Calculated properties

## the reaction BH3* → BH2* + H* on Mo(110) precovered with 2.3 (Cp) per nm², 1.75 nm² cell
rev-vdW-DF2 results
remark: the barrier may be too high, as the path starts above the reactants' lowest state
B-H distance in the transition state (breaking bond): 1.85 Å
magnitude of the transition state's imaginary frequency (rigid slab): 613 cm-1
net Bader charge on the adsorbate in the transition state: -0.94 e
zero-point correction to the forward barrier: -0.09 eV